Calculated properties

- amorphous SiO2 with 4.1 OH per nm², reaction Ru(acac)2(CO)2 → Ru(acac)2(CO)* + CO (Ru(acac)2(CO)2 = bis(acetylacetonato)dicarbonylruthenium) at a full inhibitor layer of (dimethylamino)trimethylsilane (bound by SiMe3(NMe2) + H* → SiC3H9* + C2H7N; 2.8 per nm²), 1.45 nm² cell: rev-vdW-DF2//r²SCAN+rVV10 (remark: not checked against measurements; a higher saddle may lie on the way; from a constrained structure, not a true saddle; one patch of a glass that a learned potential made; the slab has a lower form) ETS − E(separated reactants) 2.64 eV, activation energy from the adsorbed state 3.38 eV, shift of the transition-state energy by the inhibitor, inhibited less uninhibited surface, each at its best site 1.73 eV